Simulation summary

[SevenNet-0 (machine-learned potential)] Ti3Cu2In3 (P-62m): shear modulus (Hill average) = 20.34 GPa, Young's modulus (Hill average) = 56.95 GPa, elastic constant C11 = 130.0 GPa, elastic constant C12 = 82.84 GPa, elastic constant C13 = 85.28 GPa, elastic constant C33 = 100.1 GPa